Computed values

## zinc zirconium antimonide (ZnZrSb2) (R3m, no. 160), on the lattice of ZnTiSb2
PBE results
remark: doubtful: the gap is so narrow that the bands may be inverted
hole mass (harmonic mean over directions): 0.473 m_e

## Zn2PCl, freestanding sheet
PBE results
remark: doubtful
ionization potential: 4.15 eV

## Al12As9SbP2 (Pm, no. 6), +2.4% biaxial strain in the (010) plane, other dimensions held
PBEsol results
hole mass (harmonic mean over directions): 0.223 m_e

## Ba-Ti-Ga compound BaTiGa4 (P6/mmm, no. 191)
PBEsol results
density: 6.093 g/cm³
mean distance from the Ba site to its 12 nearest neighbours: 3.484 Å

## barium cobalt tantalum oxide (Ba2CoTaO6) (P4/mmm, no. 123), at 12 GPa
PBEsol results
net moment: 0.15 μB per atom

## In4P3As (R-3m)
MACE-MPA-0 (machine-learned potential) results
volume: 21.7 Å³ per atom

## half-Heusler TaFeSb (F-43m, no. 216), +1% biaxial strain in the (001) plane, other dimensions held
PBEsol results
hole mass (harmonic mean over directions): 0.967 m_e
energy relative to the unstrained cell: 4.699 meV/atom
mean in-plane stress, positive in tension: 4.433 GPa

## ordered GaSe0.5S0.5, freestanding sheet
HSE06@PBE results
calculated smallest direct gap: 2.977 eV

## C15 NaPt2 (Fd-3m), at 2.5 GPa
rSCAN results
density of states within about 0.2 eV of the Fermi level: 0.366 states/eV per atom

## ordered Sc0.8In0.2N (Immm, no. 71), +2.4% uniaxial strain along [001]
r²SCAN results
volume: 11.9 Å³ per atom

## perovskite rubidium manganese trifluoride (Pm-3m, no. 221), -1.5% biaxial strain in the (001) plane
BLYP+U results
net moment: 0.00 μB per atom

## lithium iron cobalt phosphide (Li2FeCoP2) (P-4m2, no. 115), +1% biaxial strain in the (001) plane
CHGNet 0.3.0 (machine-learned potential) results
energy relative to the unstrained cell: 0.879 meV/atom
mean in-plane stress, positive in tension: 1.270 GPa